crystal	symmetry	case	method	remark	result
SrPb₃S₄	Cmmm	-	PET-OMat-S (machine-learned potential)	-	mean atomic volume 27 Å³ per atom
Cu₃Ag	Cmmm	-	r²SCAN	without LO-TO splitting	highest-frequency Γ mode without LO–TO splitting 246 cm^-1
CaY2Ag2Au	I4mm	-	MS-B86bl	-	mean atomic volume 24 Å³ per atom
InGaSbAs	P4/nmm	-	r²SCAN	-	formation enthalpy 0.0 eV/atom
ordered Nb₀.₅Ta₀.₅C	P4mm	-	r²SCAN	-	mean atomic volume 11 Å³ per atom
Cd₂YAsO₆	R3	-	HSE	-	theoretical lowest direct band-gap energy E_dir 3.540 eV
Pt₆MgAl	Fm3̄m	-	r²SCAN	-	mean atomic volume 15 Å³ per atom
LuCuGe	P6₃mc	-	PET-OMAD-S (machine-learned potential)	without LO-TO splitting	highest-frequency Γ mode without LO–TO splitting 214 cm^-1
Ca₂HgP₂	I4/mmm	-	HSE	-	mass density 4.137 g/cm³; mean NN distance 2.581 Å; a-axis length 4.168 Å; c lattice constant 15.84 Å; Ca-site bond length averaged over the 5 nearest neighbours 2.943 Å
KLaTl₂I₆	R3	-	SevenNet-0 (machine-learned potential)	-	bulk modulus 9 GPa
MgCd₂S₃	P3̄m1	biaxial ε∥ = +1.5%, (0001) plane	r²SCAN	-	a-axis length 3.857 Å; c lattice constant 9.218 Å; mass density 4.827 g/cm³; mean NN distance 2.691 Å; shortest Mg nearest-neighbour distance 2.655 Å; longest Mg–neighbour distance in the first coordination sphere 2.655 Å
Pb₂CdS₂Se	P3m1	-	HSE12	-	theoretical band-gap energy 1.4 eV